Calculated properties

crystal, symmetry, theory, result
MnRh2Ni6, C2/m, TM, D(E) averaged from about 0.2 eV below to about 0.2 eV above EF 1.306 states/eV per atom; spin polarisation in the vicinity of the Fermi level -11.80 %; highest spin magnetic moment among all atomic sites 2.925 μ_B
TaCr₂C₂, R-3m, DFT-r2SCAN, D(E) averaged from about 0.2 eV below to about 0.2 eV above EF 0.925 states/eV per atom